DFT results

Calculations on orthorhombic lithium aluminum oxide Li5AlO4 (Pmmn, #59) with r2SCAN yield an incompressibility of 87 GPa. With r2SCAN, we obtain for tetragonal NaBa2Sr2SiS4 (I-4, #82) an incompressibility of 40 GPa. Calculations on Rb3NbO4 (Pnma) with r2SCAN yield an incompressibility of 28 GPa. With r2SCAN, we obtain for tetragonal cesium hafnium rhodium antimonide CsHf2Rh8Sb2 (P4/mmm, #123) an incompressibility of 79 GPa.